compound & case & functional & remark & result \\
\hline
amorphous SiO2 with 4.1 OH/nm² & reaction [C2H3O2]* + HfCl4 → Cl* + [C2H3O2]HfCl3 at a full inhibitor layer of acetic acid (bound by AcOH + OH* → C2H3O2* + H2O; 3.4 per nm²), lateral cell area: 1.45 nm² & r2SCAN+rVV10 & an unconfirmed saddle; one patch of a glass that a learned potential made; the slab has a lower form & Bader net atomic charge of the reacting Si at the saddle point 3.31 e; Bader net atomic charge of the reacting O at the saddle point -1.36 e; Bader net atomic charge of the reacting Hf at the saddle point 2.53 e; Bader net atomic charge of the reacting Cl at the saddle point -0.66 e \\
β-Si3N4(0001) with 6.0 × 10¹⁴ cm⁻² OH and 6.0 × 10¹⁴ cm⁻² NH & reaction OH* + EtOH → OEt* + H2O (EtOH = ethanol), lateral cell area: 1.50 nm² & r2SCAN+rVV10 & the slab has a lower form & Bader net atomic charge of the reacting Si at the saddle point 3.22 e; Bader net atomic charge of the reacting H at the saddle point 0.63 e \\